* monoclinic zirconium(IV) oxide, Sc–Mg complex (Sc$_{\mathrm{Zr}}$–Mg$_{\mathrm{Zr}}$), in its lowest form at each charge: DD-r2SCAN (remark: not checked against measurements) lowest principal value of the defect elastic dipole, q = -1, Fermi energy at the valence-band maximum (expansion positive) -8.3 eV, second-largest principal value of the elastic dipole tensor P$_{ij}$ at q = -1 with the Fermi level at the valence band edge (positive sign for expansion) -2.2 eV, most positive principal value of the elastic dipole tensor for charge state -1, Fermi level pinned at the VBM (positive for an expansive defect) 5.6 eV
* a-SiO$_{2}$ with a surface fluorine concentration of 4.1 at./nm², etch step (*O)2SiF2 + ClF3(g) → (*O)SiF3 + *OClF2 (ClF3 breaking the Si-O back bond; once the site has reacted with 1 HF), at the Si that starts bonded to F at 1.56, F at 1.57, O at 1.60 and O at 1.60 Å, whose 1.60 Å bond breaks, 1.45 nm² cell: r2SCAN+rVV10 (remark: one patch of a glass that a learned potential made; one site of one small amorphous model; the surface is metastable, as it has a lower form) Si-F distance at the transition state (a bond that the reaction forms) 1.66 Å, O-Cl distance at the transition state (a bond that the reaction forms) 2.05 Å, fluorine–chlorine separation in the transition state for the bond that breaks 2.22 angstrom, silicon–oxygen separation in the transition state for the bond that breaks 1.92 angstrom
* gaseous GaHMe2, name: hydridodimethylgallium: binary-encounter-Bethe (BEB) theory on G0W0 levels//ωB97X-D3(BJ) (remark: not checked against measurements) total electron impact ionisation cross-section at 12 eV 0.438 Å², total electron impact ionisation cross-section at 15 eV 1.45 Å², total electron impact ionisation cross-section at 20 eV 3.90 Å², total electron impact ionisation cross-section at 30 eV 7.16 Å², total electron impact ionisation cross-section at 50 eV 9.71 Å², total electron impact ionisation cross-section at 70 eV 10.2 Å²
* amorphous In-Ga oxide (In:Ga = 1:2), O atom (bonded to 1 In and 2 Ga; 3.90 Å from the defect) at interstitial H (charge -1; as H on metal; nearest metals Ga at 1.7 Å, In at 1.9 Å, In at 2.4 Å, Ga at 2.9 Å and Ga at 3.4 Å): DFT-r2SCAN (remark: such values missed their lab check; a learned potential made the glass; usually not the lowest form at this charge) ¹⁷O quadrupolar coupling constant C_Q 4.19 MHz, quadrupole asymmetry parameter η 0.28
* the reaction Mo(PhEt)2* → Mo(cyclo[C(CHCH3)CHCHCHCHCH])(PhEt)* + H* on Mo(321) precovered with 7.8 H per nm², 1.67 nm² cell, PhEt: ethylbenzene: RPBE//rev-vdW-DF2 (remark: an adsorbate's ring lies on the surface, and has nearly left its metal) activation energy (E$_{a}$) relative to the adsorbed reactant state 0.93 eV
* amorphous In-Ga-Zn oxide (In:Ga:Zn = 1:3:2), O atom (bonded to 1 In, 1 Ga and 1 Zn; 2.85 Å from the defect) at an O vacancy holding one H (charge +1; as H on metal; the missing O was bonded to 2 In and 1 Ga; nearest metals In at 1.9 Å, In at 2.1 Å, Ga at 2.8 Å, Zn at 3.3 Å and Ga at 3.4 Å): DFT-r2SCAN (remark: such values missed their lab check; a learned potential made the glass) ¹⁷O quadrupolar coupling constant C_Q 5.13 MHz, quadrupole asymmetry parameter η 0.39
* Ir(111) with no preadsorbed species, band of the in-plane vibration of H bonded to three Ir (the highest in wavenumber of 3 such; 2 modes per cell) at the reacting site after the step SiH3* → SiH2* + H* (earlier: SiH4 dissociates at its bond to H), 1.0 nm² cell: r2SCAN+rVV10 (remark: not checked against measurements; one H had left the Si atom beforehand, which the equation doesn't show; the product may have lower forms) infrared band strength per cell for out-of-plane polarisation 1.2 km/mol
* SiH2I2 adsorbed on Ni/Si-terminated NiSi(111) precovered with 5.2 I per nm², 1.16 nm² cell: r2SCAN+rVV10//rev-vdW-DF2 (remark: the same calculation in rev-vdW-DF2 missed its lab check on clean surfaces; it may split as it lands) binding energy to the surface (negative if bound) -0.46 eV
* transition state of the gas-phase protolysis B(CH3)3 + CH3C(O)OH → B(CH3)2(OC(CH3)(O)) + CH4, singlet path: ωB97X-D3(BJ) distance between the H and C atoms of the bond being made 1.35 angstrom, Mayer bond index for the forming H-C bond 0.45
* Ru replacing Cu at the coincidence-site interface joining the Al-terminated (001) face of θ-CuAl$_{2}$ to the (001) face of TiN, one solute atom per 0.72 nm², matched at 1:4 surface cells, rotated by 0°, TiN strained by 0.3% and 0.3%: RPBE (remark: the same calculation in r2SCAN missed its lab check; an idealized interface, with no sites tried inside the TiN) Rice-Wang strengthening energy per solute atom (positive = strengthening, negative = embrittling), solute remaining on the TiN surface 5.40 eV
* a-InGaZnO (In:Ga:Zn = 2:3:1), O atom (bonded to 1 In and 2 Ga at 1.83 to 2.04 Å), defect-free, quenched sample 6: r2SCAN with semicore states (remark: such values missed their lab check; a learned potential made the glass) ¹⁷O quadrupolar coupling constant C_Q 4.58 MHz
* monoclinic hafnium(IV) oxide (space group P2$_{1}$/c, monoclinic), Y–N complex (Y$_{\mathrm{Hf}}$–N$_{\mathrm{O}}$), charge -1, spin 1/2, on the O site with 4 Hf at a mean 2.20 Å, about C1 symmetry, nucleus: O with 2 Hf at 2.00 to 2.08 Å and 1 Y at 2.16 Å, 2.67 Å from the atom with the most spin: DD-PBE0 on HSE06 geometries (remark: this charge is never the stable one) a$_{iso}$(¹⁷O) -7.07 MHz, axial component of the ¹⁷O hyperfine tensor, (A∥ − A$_{iso}$)/2 -4.49 MHz, C$_{Q}$(¹⁷O) -1.04 MHz, local spin population from Voronoi analysis 0.025 electrons
* bare (111)-oriented palladium surface, ordered monolayer of the thiol C8H18S (R-SH → RS* + ½ H2, R = octyl), 5.09 molecules per nm², 1 per cell: r2SCAN+rVV10 on rev-vdW-DF2 geometries (remark: this kind of calculation missed its lab check; r2SCAN+rVV10's magnetism here may be an artefact; such changes were mostly too negative) change in work function after coating (Δφ) -1.89 eV
* diffusion of the interstitial C along the coincidence interface of C54 TiSi2(001) with N-terminated wurtzite AlN(000-1), matched at 4:9 surface cells, rotated by 0.1°, AlN strained by 2.5% and 1.9%, with a the shortest axis and c the longest: RPBE (remark: the same calculation in r2SCAN missed its lab check; an idealized interface) energy barrier to migration along [110] 1.79 eV, E$_{m}$ in the plane, perpendicular to [110] 1.98 eV, lowest activation energy for migration along the boundary minus that in the bulk 0.96 eV, migration barrier in the easiest direction minus the bulk's, plus the segregation energy -1.20 eV
* diffusion of P along the Mo(110)–TiN(111) coincidence boundary, TiN being Ti-terminated, matched at 14:13 surface cells, rotated by 0.8°, TiN strained by 0.2% and -2.7%: DFT-PBEsol (remark: the same calculation in r2SCAN missed its lab check; an idealized interface) P–V pair migration energy along [$\bar{1}$11] (Mo sites) 1.26 eV, P–V pair migration energy along [1$\bar{1}$2] (Mo sites) 1.26 eV, E$_{m}$(P_i) along [$\bar{1}$11], interstitial or interstitialcy 2.61 eV, E$_{m}$(P_i) along [1$\bar{1}$2], interstitial or interstitialcy 2.61 eV
* antiferrodistortive strontium titanium trioxide, Ir on the Ti site (Ir$_{\mathrm{Ti}}$), charge 0, spin 1/2, about C1 symmetry, nucleus: O with 2 Ti at 1.89 to 2.03 Å and 2 Sr at 2.67 to 2.69 Å, 4.26 Å from the atom with the most spin: DFT-HSE06 (remark: some of the distortion may be the host's own) a$_{iso}$(¹⁷O) -1.14 MHz, axial component of the ¹⁷O hyperfine tensor, (A∥ − A$_{iso}$)/2 -1.24 MHz, C$_{Q}$(¹⁷O) -1.07 MHz, η 0.06, local spin population from Voronoi analysis 0.007 electrons, site-projected net spin of p character (PAW sphere) 0.006 electrons